{"compound": "the reaction Zn(C2H5)* + IrCl3* → Zn(C2H5)Cl* + IrCl2* on Ir(111)", "method": "rev-vdW-DF2", "breaking Ir-Cl bond distance at the TS [Å]": 2.56, "d(Zn–Cl) at the transition state for the incipient bond [Å]": 4.26, "abs(ν_imag) at the TS, rigid slab [cm^-1]": 107, "net Bader charge of the adsorbate at the transition state [e]": -0.26, "change in forward activation energy on including zero-point energy [eV]": -0.03}